Simulation summary

DFT (r2SCAN) predicts that SmHS (space group P-6m2) has a mean electron effective mass of 0.31 electron masses. DFT (r2SCAN) gives Cs2RbVO4 (space group P2_1/m) a mean Bader basin volume (Cs) of 36.5 Å³, a mean Bader basin volume (Rb) of 25.5 Å³, a mean Bader basin volume (V) of 7.6 Å³ and a mean Bader basin volume (O) of 18.9 Å³. r2SCAN+U gives Ag2CoF4 (space group Pbca) a distance to the next valence band of its spin of 0.00 eV. DFT (r2SCAN) predicts that La2Cu2In (space group Cmmm) has an absorption of a small sphere in water (400 to 700 nm) of 22 μm²/μm³ and an absorption of a small sphere in water (700 to 1350 nm) of 6.7 μm²/μm³.